Zr3MoC2N2 (010) surface (Cm), thickness t = 8.0 Å | r²SCAN | nearest-neighbor distance averaged over all atoms 2.098 Å | height difference between the highest and lowest nuclei in the film 6.521 Å | shortest interatomic distance 1.868 Å
TiCoP (Pnma), (001) surface, 6.8 Å film | HISS | density of states within about 0.2 eV of the Fermi energy 0.235 states/eV per atom
Cd5Se2Te3 (Imm2), neutral V_Te (site 2 of 2), 30-atom simulation cell, with respect to the elemental phases | rev-vdW-DF2 (remark: doubtful: it includes the strain energy of another functional's geometry) | ΔEf 2.29 eV
lithium niobate-type ZnGeO3, Na_Zn, 1 out of 8 | r²SCAN | substitution energy E_sub 1.68 eV
Ni2Sn3, (0001) film, approximately 12 Å thick | DFT-LDA | workfunction 4.15 eV
SrCa3MgZn3 (Fmmm) | r²SCAN | computed bandgap 0.00 eV
MgZr3N (Pmmm), neutral Mg_Zr (site 2 of 2), supercell size: 30 atoms | r²SCAN | density of states within about 0.4 eV of the Fermi energy 0.588 states/eV per atom
Cd3SnSe4 (I-42m) | PET-OMat-S (machine-learned potential) (remark: doubtful: the cell is unstable against strain in DFT) | elastic stiffness coefficient c11 48.59 GPa | elastic stiffness coefficient c12 36.89 GPa | elastic stiffness coefficient c13 36.13 GPa | elastic stiffness coefficient c33 47.91 GPa | elastic stiffness coefficient c44 -2.07 GPa
Zr4GaCo (I422) | HSE | incompressibility 121 GPa
CsH (P-6m2), neutral Cs vacancy, 36-atom cell | MGGAC (remark: doubtful: the moment doesn't fit the electron count, so bands are partly filled on this k-mesh) | cell spin magnetic moment 0.744 Bohr magnetons | largest single-site spin moment (m_max) 0.024 Bohr magnetons
In5As3S3 (Pm), Zn_In (next to 4 As), 1 out of 15 | HSE (remark: doubtful) | cell spin magnetic moment 0.500 Bohr magnetons | largest single-site spin moment (m_max) 0.086 Bohr magnetons
Al2B4N5P (R3), sheet, 1L | PET-MAD-S 1.6+D3(BJ) (machine-learned potential) | cleavage energy Ecl 0.40 J/m^2
La3Rh9P2 (P-3m1) | OFR2 | density of states within about 0.4 eV of the Fermi energy 0.620 states/eV per atom
Y3In2N5 (Immm) | r²SCAN | a-axis lattice constant 3.406 Å | b 4.838 Å | unit-cell parameter c 16.89 Å | mass density 6.757 g/cm^3 | nearest-neighbor distance averaged over all atoms 2.388 Å | average nearest-neighbor distance around In (CN = 6) 2.404 Å
TaFe (Pm-3m), (110) surface, 10.7 Å film | r²SCAN (remark: doubtful) | workfunction 4.48 eV
Ba3CaCo2Na2N2 (Fmmm) | HSE | formation enthalpy 0.07 eV per atom